crystal & symmetry & system & method & result \\
\hline
InAlPAs & Pmm2 & at 1 GPa & WC & cell volume per atom 24 Å³/atom \\
LaGaO$_3$ & Imma & - & PBE & first-shell La bond distance (max.) 2.514 Å \\
Ba$_2$SbTaO$_6$ & P4/mmm & at 8 GPa & WC & calculated VBM–CBM gap 0.0 eV \\
ordered Sc$_{0.6}$In$_{0.4}$N & C2/m & -2.25% uniaxial strain along [001] & PET-OMat-S+D3(BJ) (machine-learned potential) & strain energy E$_s$ 5.909 meV/atom; uniaxial stress σ (positive in tension) -7.145 GPa \\